KNa2CrF6 in P4mm / r2SCAN+U / ΔH_f: -2.94 eV atom⁻¹
CaMgMn2Ge2 in P4mm / DFT (r2SCAN) / ΔH_f: -0.44 eV atom⁻¹
Lu2O3 (lutetium sesquioxide) in Pnma, nonmagnetic calculation / DFT (PBE) / ΔH_f: -3.41 eV atom⁻¹ [experimental value: Lu2O3 (C-type (bcc), Ia-3): formation enthalpy = -1879 kJ/mol (298.15 K)]
Cs2PtBr6 (cesium hexabromoplatinate(IV)) in P-3m1 / r2SCAN+rVV10 / ΔH_f: -1.19 eV atom⁻¹
TlCl (thallium monochloride) in Fm-3m / DFT (PBE) / ΔH_f: -1.05 eV atom⁻¹ [experimental value: TlCl (Pm-3m): formation enthalpy = -204.9 kJ/mol (298 K)]
BaNb2O6 (barium metaniobate) in Amm2 / DFT (r2SCAN) / ΔH_f: -3.07 eV atom⁻¹
ScBeAl in R-3m / DFT (PBE) / ΔH_f: -0.27 eV atom⁻¹
Ta3BN in Pnma, nonmagnetic calculation / r2SCAN+rVV10 / ΔH_f: -0.98 eV atom⁻¹
Ag3Co(CN)6 (silver cobalticyanide) in P-31m / DFT (r2SCAN) / ΔH_f: 0.36 eV atom⁻¹
NaMo3S6 in P6322 / DFT (r2SCAN) / ΔH_f: -0.97 eV atom⁻¹
BaGd2F8 in C2/m / DFT (r2SCAN) / ΔH_f: -4.37 eV atom⁻¹
Fe3V2O8 in R-3m / DFT (r2SCAN) / ΔH_f: -2.03 eV atom⁻¹
gamma-YPS in P21/c / DFT (r2SCAN) / ΔH_f: -3.50 eV atom⁻¹
Li4TeCl2 in I41/a / DFT (PBE) / ΔH_f: -1.46 eV atom⁻¹
NaTiF5 in P-1 / r2SCAN+rVV10 / ΔH_f: -3.54 eV atom⁻¹
CuI in Pmm2 / vdW-DF-cx / ΔH_f: -0.02 eV atom⁻¹ [experimental value: CuI (zincblende, F-43m): formation enthalpy = -68 kJ/mol, or -0.352 eV/atom]
LiRu2B2 in I4/mmm / DFT (r2SCAN) / ΔH_f: -0.05 eV atom⁻¹
TlAlSe2 in I-42d / HSEsol / ΔH_f: -0.79 eV atom⁻¹
BaMgSi2O6 in I4/mmm, nonmagnetic calculation / r2SCAN+rVV10 / ΔH_f: -3.11 eV atom⁻¹
CeNiGe3 in Cmmm / DFT (r2SCAN) / ΔH_f: -0.60 eV atom⁻¹
CsPbO(CO3) in P1 / DFT (r2SCAN) / ΔH_f: -1.50 eV atom⁻¹
LaMnN2 in I-42d / DFT (PBE) / ΔH_f: -0.68 eV atom⁻¹
Be2MnF6 in C2 / DFT (PBE) / ΔH_f: -2.91 eV atom⁻¹
Fe2HfBr10 in P-1 / r2SCAN+rVV10 / ΔH_f: -1.02 eV atom⁻¹
SeOBr2 in P-1 / HSE06+D3 / ΔH_f: -0.28 eV atom⁻¹ [experimental value: SeOBr2 (phase not stated): formation enthalpy = -140 kJ/mol (298.15 K)]
Fe3TiO5 in P1 / r2SCAN+U / ΔH_f: -1.97 eV atom⁻¹
half-Heusler LiMgBi in F-43m / HSEsol / ΔH_f: -0.37 eV atom⁻¹
LiCrVF6 in P321 / r2SCAN+U / ΔH_f: -3.09 eV atom⁻¹
CsPbI2Br perovskite in P4/mmm / r2SCAN+rVV10 / ΔH_f: -1.24 eV atom⁻¹
Ga2(SO4)F4 in I222 / r2SCAN0 / ΔH_f: -2.25 eV atom⁻¹
Li4Mn2P3 in C222 / DFT (r2SCAN) / ΔH_f: -0.72 eV atom⁻¹
TiW2O6 in P42/mnm / DFT (PBEsol) / ΔH_f: -2.33 eV atom⁻¹